First-principles data

crystal & space group & system & theory & surface formation energy [J/m²] \\
\hline
GeSiW(100) slab & I4mm & thickness t = 9.8 Å & PET-OMAD-S (machine-learned potential) & 2.44 \\